First-principles data

monoclinic Gd2O7Si2 [C2/m]
functional: r2SCAN
elastic constant (C11): 303 GPa
elastic constant (C12): 89.9 GPa
elastic constant (C13): 108 GPa
elastic constant (C22): 189 GPa
elastic constant (C23): 118 GPa
elastic constant (C33): 188 GPa

monoclinic C12H12CuN2O6S [C2/c]
functional: r2SCAN+rVV10
shear modulus: 7.6 GPa
Young's modulus: 20.4 GPa
Poisson ratio: 0.34
density: 1.91 g/cm³
hydrostatic bulk modulus: 18.2 GPa
universal anisotropy index: 9.7

tetragonal Ba2Ge4RhZn3 [P-4m2]
functional: r2SCAN
formation energy: -0.4 eV per atom

MgGa6 [P4/mmm]
functional: r2SCAN
reflectance (450 nm): 86 %
reflectance (550 nm): 85 %
reflectance (633 nm): 84 %
reflectance (650 nm): 84 %

tetragonal MoNiPdPt [P4mm]
functional: r2SCAN
remark: metallic, and in good metals electrons carry most of the heat
bulk over shear modulus: 2.55
longitudinal sound speed: 5.16 km/s
transverse sound speed: 2.62 km/s
mean sound speed: 2.93 km/s
Debye temperature: 362 K
minimum lattice thermal conductivity: 1.0 W/(m K)

monoclinic Pu2Se6TiTl3 [C2/m]
functional: r2SCAN+rVV10
volume: 28 Å³ per atom

Sr2CoO4 [I4/mmm]
functional: r2SCAN+U
volume: 13 Å³ per atom

orthorhombic AuCs6H4 [Cmcm]
functional: r2SCAN+rVV10
resistivity times mean free path along worst axis: 155 ×10⁻¹⁶ Ω m²

tetragonal BaInIrZn2 [P4/mmm]
functional: r2SCAN
bulk modulus: 74 GPa

monoclinic AlBr3NS [P21/c]
functional: r2SCAN+rVV10
electron effective mass: 13.00 electron masses

monoclinic AmMnOTe2 [C2/m]
functional: r2SCAN
formation energy: -1.5 eV per atom

monoclinic Cs2Ge2S5 [C2/c]
functional: r2SCAN+rVV10
bulk over shear modulus: 2.34
longitudinal sound speed: 2.68 km/s
transverse sound speed: 1.40 km/s
mean sound speed: 1.57 km/s
Debye temperature: 148 K
minimum lattice thermal conductivity: 0.31 W/(m K)

monoclinic AsSb [C2/m]
functional: r2SCAN+rVV10
colour CIELAB (L*): 77
colour CIELAB (a*): -1
colour CIELAB (b*): 0.00
colour CIELAB (C*): 1

monoclinic SiY [P21/m]
functional: r2SCAN
electrons per atom (filled shells, Y 4d): 2.2
band centre from the Fermi level (filled shells, Y 4d): -2.10 eV
electrons per atom (filled shells, Si 3p): 3.0
band centre from the Fermi level (filled shells, Si 3p): -3.04 eV

trigonal Ag2AuLa6 [P-3m1]
functional: r2SCAN
states at Fermi level with spin-orbit coupling: 0.96 per eV per atom

Zr5Pt3 [P63/mcm]
functional: r2SCAN
volume: 20 Å³ per atom